First-principles data

1. AlGa<sub>2</sub>LuS<sub>6</sub> [R3, rhombohedral], (0001) in-plane biaxial strain of +4.5%: HSE06@PBE computed minimum direct band gap 1.599 eV
2. Pd<sub>2</sub>Sn<sub>2</sub>TiZr [P-4m2, tetragonal]: PBEsol (remark: doubtful) electron effective mass m* 0.67 m0
3. zirconium(IV) selenide [P-3m1, trigonal], cell parameters taken from PtSe<sub>2</sub>: PBE+D3(BJ) lowest zone-centre optic mode frequency (negative when imaginary) 189.5 1/cm
4. Al<sub>3</sub>NbPtRu<sub>4</sub>Ti [Amm2, orthorhombic]: PBE (remark: doubtful) DOS within ~0.2 eV of E<sub>F</sub> 0.245 states/eV per atom